With r2SCAN, we obtain for Pu2O2Te in I4/mmm, #139 a density ρ of 10.58 g/cc, an energy relative to competing phases of -72 meV/atom, a cohesive energy Ec of 5.81 eV atom⁻¹ and a total DOS at the Fermi energy of 0.46 per eV per atom.

Calculations on Ag6ZnAl in P-6m2, #187 with r2SCAN yield a density ρ of 9.29 g/cc, an energy relative to competing phases of 31 meV/atom, a cohesive energy Ec of 2.81 eV atom⁻¹ and a total DOS at the Fermi energy of 0.29 per eV per atom.

With r2SCAN, we obtain for RbPrB12O in Imm2, #44 (spin polarization neglected) a density ρ of 3.79 g/cc and a total DOS at the Fermi energy of 0.022 per eV per atom.

Calculations on CoAl35As36 in P-3m1, #164 with r2SCAN yield a density ρ of 4.75 g/cc, an energy relative to competing phases of 321 meV/atom, a cohesive energy Ec of 3.54 eV atom⁻¹ and a total DOS at the Fermi energy of 0.13 per eV per atom.

With r2SCAN, we obtain for NbW7 in Im-3m a density ρ of 17.79 g/cc, an energy relative to competing phases of 2 meV/atom, a cohesive energy Ec of 7.81 eV atom⁻¹ and a total DOS at the Fermi energy of 0.38 per eV per atom.

With r2SCAN, we obtain for Ni2CuIn in I4/mmm, #139 a density ρ of 9.51 g/cc, an energy relative to competing phases of 46 meV/atom, a cohesive energy Ec of 3.97 eV atom⁻¹ and a total DOS at the Fermi energy of 0.33 per eV per atom.

With r2SCAN+rVV10, we obtain for Sc2Se2S in C2/m, #12 a density ρ of 4.08 g/cc, an energy relative to competing phases of 7 meV/atom and a cohesive energy Ec of 5.43 eV atom⁻¹.

With r2SCAN, we obtain for La2ZnGe3 in Imm2 a density ρ of 6.65 g/cc, an energy relative to competing phases of -6 meV/atom, a cohesive energy Ec of 4.30 eV atom⁻¹ and a total DOS at the Fermi energy of 0.25 per eV per atom.